DFT results

r2SCAN+rVV10 predicts that Mn4SnTe5 (C222_1, orthorhombic) has a largest atomic moment of 4.57 μB, a magnetisation of 0.22 T and a lead of parallel spins over the best other order of -85 meV per magnetic atom.
r²SCAN predicts that CoO(OH) (cobalt(III) oxyhydroxide) (P2_12_12_1, orthorhombic) (metal: Li, role: cathode) has a mean voltage with Li down to 1.5 V of 1.97 V, a capacity for Li down to 1.5 V of 875 mAh/g and a change of volume with Li down to 1.5 V of 126 %.
PBEsol+DMFT at 600 K, paramagnetic gives CuZnO2 (P-4m2, tetragonal) (double counting: following, kelvin: 600) a paramagnet's largest lasting local moment along one axis by DMFT of 0.8 μB and a largest instantaneous local moment along one axis by DMFT of 0.94 μB.
a learned potential, which relaxed it where DFT didn't gives Na3Rh4Ga3Ge2 (P4mm, tetragonal) a volume, as a learned potential alone relaxes it of 18.16 Å³ per atom, a formation energy, as a learned potential alone relaxes it of -0.344 eV per atom and an energy above rivals, as a learned potential alone relaxes it of 186 meV per atom.